1. S in place of one Si atom in the top plane of the Si-terminated C49-TiSi2(021) surface, axes a < c < b: RPBE on rescaled rev-vdW-DF2 geometries (remark: the same calculation in rev-vdW-DF2 missed its lab check on pure metals; the real surface would probably be partly covered by its own adatoms) substitution energy of S for Si (S referenced to gas-phase H₂S minus H₂, Si to solid Si) -1.19 eV, segregation energy relative to the equivalent site 5.4 Å below the surface (negative if this site is favored) -2.03 eV
2. P_Ti substitutional defect in amorphous Ti₃₅Al₁₅N₅₀, unweighted average over sites: PBEsol on r²SCAN geometries (remark: not checked against measurements; a learned potential made the glass) substitution energy relative to bulk P and bulk Ti 3.60 eV
3. Ti(0001) with one Ti atom 2.2 Å below the surface replaced by Nb: BEEF-vdW on rescaled rev-vdW-DF2 geometries (remark: the same calculation in rev-vdW-DF2 missed its lab check on pure metals; magnetic, but relaxed without spin) substitution energy of Nb for Ti relative to bulk Nb and bulk Ti 0.33 eV
4. Pd in place of one Ni atom in the top plane of the Ni-terminated δ-Ni2Si(100) surface, axes b < a < c: r²SCAN+rVV10 on rescaled rev-vdW-DF2 geometries (remark: the same calculation in rev-vdW-DF2 missed its lab check on pure metals; the clean slab may be magnetic) Pd-on-Ni substitutional formation energy E_form with chemical potentials from the elemental solids (Ni ferromagnetic) -0.45 eV
5. single Sc-for-Si substitution in the terminating Si plane of TaSi₂(10-12): r²SCAN+rVV10 on rescaled rev-vdW-DF2 geometries (remark: the same calculation in rev-vdW-DF2 missed its lab check on pure metals) substitution energy of Sc for Si relative to bulk Sc and bulk Si 0.52 eV, segregation energy relative to the equivalent site 4.2 Å below the surface (negative if this site is favored) -0.87 eV
6. Hf_Ta substitutional defect in amorphous Ta₄₀W₃₅Si₂₅, unweighted average over sites: DFT (r2SCAN) (remark: not checked against measurements; a learned potential made the glass; only 2 sites gave a value) substitution energy relative to bulk Hf and bulk Ta -0.05 eV
7. Bi on Ta's site in amorphous Ru37Ta37N26, mean over sites: RPBE on r²SCAN geometries (remark: not checked against measurements; a learned potential made the glass; only 2 sites gave a value) substitution energy relative to bulk Bi and bulk Ta 3.15 eV
8. K_Ru substitutional defect in amorphous Ru₃₇Ta₃₇N₂₆, unweighted average over sites: RPBE on r²SCAN geometries (remark: not checked against measurements; a learned potential made the glass; only 2 sites gave a value) substitution energy relative to bulk K and bulk Ru 4.79 eV